reaction Hf(CH3O)(MeCp)2(NH)* → Hf(CH3OH)(MeCp)2N* on Hf/N-terminated HfN(100)
functional: harmonic transition-state theory on optB88-vdW//rev-vdW-DF2
remark: the same calculation in rev-vdW-DF2 missed its lab check on barriers
log₁₀ of the forward rate constant kf (s⁻¹) at 200 °C: -14.2
log₁₀ of the forward rate constant kf (s⁻¹) at 300 °C: -9.4
log₁₀ of the forward rate constant kf (s⁻¹) at 400 °C: -6.1
log10 of the reverse rate constant in s⁻¹ at 300 °C: 6.8

the reaction CH3CH2I* → CH3CHI* + H* on Mo(110) precovered with 1.7 C6H6 per nm², 1.75 nm² cell
functional: harmonic transition-state theory on r²SCAN+rVV10//rev-vdW-DF2
remark: the same calculation in rev-vdW-DF2 missed its lab check on clean surfaces' barriers; any barrier to entering the layer is left out; only an estimate, as no saddle converged; may be too fast, as any rise to the separated fragments isn't counted; a reactant or product has no intact minimum; further bonds break past the saddle
log10 of the probability of reaction per impinging gas molecule at 300 °C, provided the layer does not block it: 0.0

gaseous AlH(NH2)2, name: diamidohydridoaluminium
functional: binary-encounter-Bethe (BEB) theory on G0W0 levels//ωB97X-D3(BJ)
remark: this method missed its lab check
maximum total electron ionization cross section σ_max: 9.08 Å²

monoclinic As2Se3 (P21/c, No. 14), Au_i
functional: r²SCAN+rVV10 with HSE06 band edges
remark: a lower state may be missing; a charge may not be stable
maximum stable charge state, q_max: 3 e

NTa (Fm-3m, No. 225), unsupported 0.38-nm-thick nanosheet with (111) faces, made, 3 atomic layers, Ta-terminated on both sides, T = 300 K, transport along [1-21]
functional: PBEsol + non-self-consistent spin-orbit coupling on rescaled r²SCAN geometries
remark: not checked against measurements
Sharvin conductance per unit width with EF shifted by -0.2 eV: 4.86 G₀/nm
Sharvin conductance per unit width with EF shifted by -0.1 eV: 5.00 G₀/nm
Sharvin conductance per unit width with EF shifted by +0.1 eV: 5.47 G₀/nm
Sharvin conductance per unit width with EF shifted by +0.2 eV: 5.63 G₀/nm

gas-phase protolysis Ni(CH2CHCH2)Cp + (CH3)3CNH2 → Ni((CH3)3CNH)Cp + CH3CHCH2
functional: ωB97X-D3(BJ)
r_Ni–N (new bond in product 1): 1.80 Å
MBO(Ni–N) for the new bond in the first product: 1.03
q_Hirshfeld(Ni) in product 1: 0.24 e
H-C distance (new bond, second product): 1.10 Å
Mayer bond order of the second product's new hydrogen–carbon bond: 0.96

amorphous GaZnO_x (Ga/Zn = 5/1), O atom (neighbours Ga at 1.82 Å (which has 4 O), Ga at 1.90 Å (4 O), Zn at 2.03 Å (4 O)), quenched structure 4, no defects, broadening of 1 eV, energy axis shifted so the ZnO peak matches experiment
functional: r²SCAN with half a core hole
remark: such values missed their lab check; a learned potential made the glass
O K-edge XANES onset energy at σ = 0.25 Mb: 532.66 eV
E_centroid (O K-edge XAS, 528–548 eV): 539.16 eV
X-ray absorption peak energy Ep (O K edge, 1st of 3 peaks): 536.2 eV
photon energy of O K-edge absorption peak 2 of 3: 539.0 eV
oxygen K-edge NEXAFS peak position (3rd peak out of 3): 546.6 eV

4H-CSi (P63mc, No. 186), C_Si–Al_Si complex, 4H polytype, charge 0, spin 1/2, on the quasi-cubic site of Si and the quasi-cubic site of Si, about C1 symmetry, nucleus: Si with 4 C at 1.87 to 1.94 Å, 1.94 Å from the atom with the most spin
functional: HSE
remark: the isotropic part lacks core polarization
A_iso(²⁹Si): 29.9 MHz
axial spin-dipolar term b of the ²⁹Si A-tensor (A∥ = a_iso + 2b): -2.46 MHz

gas-phase addition WO2Cl2 + SiCl(CH3)3 → WO(Si(CH3)3(O))Cl3
functional: ωB97M-V//ωB97X-D3(BJ)
remark: not checked against measurements
ΔHr(T = 298 K): -69.2 kJ/mol
reaction Gibbs energy ΔrG at 100 °C and 1 bar: -3.8 kJ/mol
reaction Gibbs energy ΔrG at 200 °C and 1 bar: 14.9 kJ/mol
reaction Gibbs energy ΔrG at 300 °C and 1 bar: 33.6 kJ/mol
reaction Gibbs energy ΔrG at 400 °C and 1 bar: 52.3 kJ/mol

amorphous InZnO_x (In/Zn = 1/1), O atom (bonded to 4 In at 2.13 to 2.34 Å), pristine, quenched model 6
functional: r²SCAN with semicore states
remark: such values missed their lab check; a learned potential made the glass
¹⁷O NMR quadrupolar coupling parameter C_Q: -2.84 MHz

nitrogen dangling bond with three Ga neighbours plus an added F atom, near the interface of an Al2SiO5 on GaN(0001) stack, N-face GaN(000-1)/Al2SiO5, interface no. 2, 1.2 Å on the GaN side
functional: r²SCAN
remark: one site in one model; the site was built around H, so may be tight; a lower structure may be missing; the passivant doesn't stay bonded at the defect; the defect moves or rebonds away from this site; its depth differs with its charge; not checked against measurements
fluorine binding energy (positive when bound, relative to the free atom) for a charge-conserving reaction at q = -1: 4.05 eV
fluorine binding energy referenced to the free atom (Fermi energy at the GaN valence-band maximum, positive if favourable): 3.21 eV
binding energy with respect to free atomic fluorine for a mid-gap Fermi level in GaN (positive means favourable): 4.05 eV
energy cost of removing the bound F as a free atom with EF at the conduction band edge of GaN: 5.06 eV

baddeleyite (O2Zr), Pb_Zr, total magnetization (μB): 1 for q = -1, 0 for q = -2
functional: r²SCAN
remark: one charge is never the lowest (negative U); such energies were too low in their lab check
vertical luminescence energy for conduction-band electron capture, initial defect charge -1: 1.02 eV
vertical absorption energy for exciting an electron from the defect at charge -2 to the conduction band: 2.81 eV

O vacancy in the interfacial region between an amorphous Al2O3 film and the ZnO(11-20) substrate, 5.6-Å depth into ZnO relative to interface 2, bonded to 4 Zn atoms
functional: HSE
remark: one site in one model
net spin magnetic moment in charge state +1: 1 μ_B
d_min(Zn–Zn) across the vacancy, q = +1: 3.35 Å
maximum on-site spin moment from Hirshfeld partitioning, on Zn, charge state +1: 0.17 μ_B

N3Nb4 (I4/mmm, No. 139), interstitial chlorine diffusion, via kick-out of N by Cl, along the fastest direction [001], p(HCl) = p(H2) = 1 bar, assuming a dilute solution and no compound formation
functional: PBEsol + harmonic transition-state theory on rescaled r²SCAN geometries and vibrations
remark: not checked against measurements; the small cell strains the saddle, raising its energy; a lower path may have been missed
log10 permeability in atoms/(m·s) at 100 °C: -82.1
log10 permeability in atoms/(m·s) at 400 °C: -37.8
log10 permeability in atoms/(m·s) at 800 °C: -17.2

InSb (F-43m) with Hg on 3.12% of the In sites (4.5×10²⁰ cm⁻³), periodic array of neutral dopants, at the undoped r2SCAN+rVV10 lattice, no spin-orbit coupling
functional: LAK on r²SCAN geometries
remark: the same calculation in HSE06 missed its lab check
theoretical Δ(EC − EV) of the pristine host with the same density p of jellium-compensated holes: -0.002 eV
increase in the optical gap ΔEg,opt (undoped host, equal hole density in jellium): 0.397 eV
optical effective mass of the undoped host with the same number of holes in a jellium background: 0.381 m_0
unscreened ħω_p (undoped host, same hole concentration in jellium): 1.28 eV

RhSi (Pnma, No. 62), vacancy-assisted iridium migration, Ir_Si + V_Si start, lowest-energy pair with Ir on the Rh site, axes b < a < c, rich limits from the elemental phases or spontaneous vacancy formation, competing phases ignored
functional: RPBE on r²SCAN geometries
remark: the same calculation in r2SCAN missed its lab check; may not be converged with the cell's size; diffusion in real samples may be far faster
Q with thermal equilibrium vacancies (Rh-rich limit): 1.39 eV
Q with thermal equilibrium vacancies (Si-rich limit): 2.97 eV

α-GaN, V_Ga–Fe_Ga complex, total magnetization (μB): 5 for q = -1, 6 for q = -2
functional: HSE
remark: may be a broken-symmetry spin state; the spin is unsure; such values missed their lab check
Franck–Condon shift dFC in charge state -1, from the geometry of charge state -2: 0.45 eV
dimensionless Huang–Rhys coupling constant S for the defect relaxing in charge state -1 from its charge -2 geometry: 9.1
effective phonon frequency ħΩ for charge state -1 in the -1/-2 configuration coordinate diagram: 41 meV
Franck–Condon shift dFC in charge state -2, from the geometry of charge state -1: 0.48 eV
dimensionless Huang–Rhys coupling constant S for the defect relaxing in charge state -2 from its charge -1 geometry: 9.4
effective phonon frequency ħΩ for charge state -2 in the -1/-2 configuration coordinate diagram: 43 meV

amorphous InZnO_x (In/Zn = 1/3), O atom (bonded to 3 In and 1 Zn; 3.33 Å from the defect) at an O vacancy holding two H (charge +2; as one H on metal and a hydroxyl; the missing O was bonded to 4 Zn; nearest metals Zn at 1.9 Å, Zn at 1.9 Å, Zn at 2.1 Å, Zn at 3.2 Å and Zn at 3.4 Å)
functional: r²SCAN
remark: such values missed their lab check; a learned potential made the glass; the sign means little, as η is near 1
¹⁷O NMR quadrupolar coupling parameter C_Q: 1.96 MHz
electric-field-gradient (EFG) asymmetry η: 0.92

fcc Cu Σ5(210)[001] STGB (Ti on a host site at the boundary), GB area per Ti atom 0.14 nm², pulled perpendicular to the GB at 0 K with Poisson contraction suppressed, GBs spaced 12 Å apart in a 30-site bicrystal of minimum transverse size 3.6 Å, strain referred to the length L0 of the pure bicrystal
functional: r²SCAN
distance between the Cu-Ti neighbours that the load stretches most (at the highest stress): 3.92 Å
radius of the largest void, to the nearest nucleus, at the highest stress: 2.3 Å
largest lateral slip between neighbouring atoms at the highest stress: 0.9 Å

α-cristobalite SiO2(101) with single silanols (one OH per surface Si) at 4.9 per nm², reaction O-H* + V(NMe2)4 → O-V(NMe2)3* + HNMe2 (first ligand exchange), cell cross-section 1.63 nm² parallel to the surface
functional: HSE06-D3(BJ)//r²SCAN+rVV10
remark: r2SCAN+rVV10 missed its lab check on barriers; a lower path may exist
transition-state energy relative to the adsorbed state: 0.11 eV
energy of the transition state above the separated reactants: -0.88 eV
Eb,rev referenced to the adsorbed products: 0.32 eV
ΔE‡_overall, largest rise from any state to a subsequent one, desorption step included: 0.11 eV

the gas-phase dissociative ionization e⁻ + SnCl3(NCO) → SnCl2(NCO) + Cl⁺ + 2 e⁻
functional: CCSD(T)//ωB97X-D3(BJ)
remark: not checked against measurements
thermodynamic threshold energy at 0 K: 16.53 eV

Ni(Me-amd)2 adsorbed on Al/Ni-terminated NiAl(110) precovered with 11.0 H per nm², 1.64 nm² cell, Me-amd: N,N'-dimethylacetamidinate
functional: RPBE//rev-vdW-DF2
remark: the same calculation in rev-vdW-DF2 missed its lab check on clean surfaces
adsorption energy E_ads (negative = bound): -0.58 eV
adsorption energy difference from the bare surface (positive if weaker): 0.39 eV

NW (Pm-3m, No. 221), Ta_W
functional: RPBE on r²SCAN geometries
remark: not checked against measurements
dissolution energy of Ta with elemental bulk Ta and W as reference states: -0.98 eV

oxygen-vacancy–hydrogen complex near the interface of an amorphous HfO2 film on amorphous Al2O3, 0.9 angstroms inside the HfO2 (amorphous) from interface 1
functional: HSE
remark: one site in one model; a metastable level; the glass itself may hold the carrier; the passivant doesn't stay bonded at the defect; includes a wider rearrangement of the stack; this method missed its lab check
+3/+2 trap level above the valence band edge of amorphous HfO2: 4.97 eV